Computed values

compound	space group	case	functional	strain energy per atom [meV per atom]	average in-plane stress (tensile positive) [GPa]
SnCdPAs	I2_12_12_1, No. 24	(100) in-plane biaxial strain of +2%, no out-of-plane cell relaxation	DFT (r2SCAN)	8.556	2.432